DFT results

formula; case; functional; remark; result
bare W(110); "reaction [C4H9S]* + Si2Cl6 → Cl* + [C4H9S]Si(SiCl3)Cl2 at a full inhibitor layer of butanethiol (bound by BuSH → C4H9S* + ½ H2; 6.1 per nm²), 1.48 nm² cell, gas at 10 Pa"; transition-state theory on rev-vdW-DF2//r2SCAN+rVV10; "not checked against measurements; an inhibitor lifts off the surface, over an unknown barrier; from a constrained structure, not a true saddle; the final products' energy is unknown; with estimated vibrations"; "log10 of the net rate per site in s⁻¹ at 250 °C, for this reaction in the absence of competing ones -33.2; log10 of the net rate per site in s⁻¹ at 400 °C, for this reaction in the absence of competing ones -26.0; log10 of the net rate per site in s⁻¹ at 550 °C, for this reaction in the absence of competing ones -21.3"
α-cristobalite SiO2(101) at a coverage of 4.9 Cl nm⁻²; reaction Cl* + MoOCl4 → MoOCl5* (bound by one of its O in the place of that Cl), 1.63 nm² supercell; HSE06-D3(BJ)//r2SCAN+rVV10; r2SCAN+rVV10 missed its lab check on barriers; "E_TS − E_IS, with the adsorbed state as initial state (IS) 1.51 eV; saddle-point energy relative to the isolated reactants 0.91 eV"
a-Al2O3 (7.2 OH/nm²); "bis(acetylacetonato)dioxomolybdenum adsorbed on a full inhibitor layer of acetylacetone (enol) (bound by Hacac + OH* → C5H7O2* + H2O; 3.6 per nm²), less one molecule per cell,, lateral cell area 1.11 nm², under 10 Pa of gas"; transition-state theory on ωB97M-V//r2SCAN+rVV10; "not checked against measurements; crowded by its periodic images; one patch of a glass that a learned potential made; the slab has a lower form; with estimated vibrations"; log10(equilibrium coverage) of the molecularly adsorbed species at 250 °C, as a fraction of sites and with reactions neglected -3.8
clean Ru(0001) surface; "tris(acetylacetonato)ruthenium adsorbed on a full inhibitor layer of acetic acid (bound by AcOH → C2H3O2* + ½ H2; 7.6 per nm²), 1.57 nm² supercell"; r2SCAN+rVV10; -; "interatomic distance of the closest molecule–inhibitor hydrogen–hydrogen pair 2.18 angstrom; height of the precursor's Ru relative to the undisturbed layer's topmost non-H atom 4.6 angstrom; net molecular charge in the adsorbed state (Bader partitioning) -0.16 e"
amorphous Si3N4 with 4.3 NH2 and 4.3 NH per nm², carrying the product of N-H* + CoCp2 → N-Co(C5H5)* + CpH; H2 adsorbed, lateral cell area 1.16 nm², under 10 Pa of gas; transition-state theory on ωB97M-V//r2SCAN+rVV10; "not checked against measurements; a bond of the adsorbed molecule is much longer than in the gas; includes a rearrangement of the surface; one patch of a glass that a learned potential made; the precursor's own reaction is doubtful; the reference surface relaxed to a lower form; the slab has a lower form"; log10(equilibrium coverage) of the molecularly adsorbed species at 250 °C, as a fraction of sites and with reactions neglected -8.9
pristine Si–Co–Si trilayer-terminated CoSi2(111); "reaction HfCl4 → HfCl3* + Cl* at a full inhibitor layer of butanethiol (bound by BuSH → C4H9S* + H*; 3.6 per nm²), less one molecule per cell,, 1.10 nm² supercell"; r2SCAN+rVV10; -; "net Bader charge of the reacting Hf atom at the TS 2.25 e; net Bader charge of the reacting Cl atom at the TS -0.77 e"
bare TiN(100); "trimethylgallium adsorbed on a full inhibitor layer of butanethiol (bound by BuSH → C4H9S* + ½ H2; 5.6 per nm²), less one molecule per cell,, 1.78 nm² cell"; transition-state theory on r2SCAN+rVV10; "not checked against measurements; the reference layer relaxed to a lower form; with estimated vibrations"; log10 of the first-order rate constant for molecular desorption in s⁻¹ at 150 °C 12.4
Mo(110), with half a layer of O in threefold hollows (2×1); reaction HfCp(NMe2)3 → Hf(C5H5)(NMe2)2* + NMe2* (HfCp(NMe2)3 = (cyclopentadienyl)tris(dimethylamido)hafnium), 1.12 nm² cell; r2SCAN+rVV10; crowded by its periodic images; "Hf–N separation at the saddle point for the bond that breaks 2.78 angstrom; minimum possible magnitude of the transition state's imaginary frequency 35 cm⁻¹; zero-point energy correction to the transition-state energy relative to the separated reactants -0.01 eV"